Calculated properties

r²SCAN run on BaBeSiO4 (space group P213) finished: magnetic moment = 0.00 μB/atom
PBE run on Mn2Fe8Co7B2 (space group Cmmm) finished: magnetic moment = 1.96 μB/atom
r²SCAN run on Lu2InC (space group P6_3/mmc) finished: magnetic moment = 0.00 μB/atom
PBE run on Mn5O4(OH)4Br2 (space group Cm) finished: magnetic moment = 0.16 μB/atom